Within r2SCAN, the (110) surface plane of La3SbO7 (space group Cmcm) (top layer half a plane of O, then O) is found to have a surface energy averaged over both terminations of 1.03 J/m^2, an energy of occupied surface states above the valence band maximum of 0.62 eV, an unoccupied surface-state position below the conduction band edge of 0.46 eV and a directionally averaged mean tensile surface stress f of 1.4 N/m.